Computed values

At the PBE+D3 level, magnesium zinc aluminum oxide (MgZnAl4O8) (space group Cm) (-1.5% (001) biaxial strain) (remark: doubtful) shows an orientationally averaged effective hole mass (harmonic average) of 3.096 m_e.

According to PBEsol, SnHfSiO6 (space group P2) (+3% uniaxial strain along [010], other dimensions held) has a computed Eg of 3.41 eV.

According to PET-OMat-S (machine-learned potential), yttrium scandium nitride (YSc2N3) (space group P-3m1) has a B0 of 177 GPa.

At the SCAN level, CsCl-type AlTi shows a volume of 15.9 Å³/atom.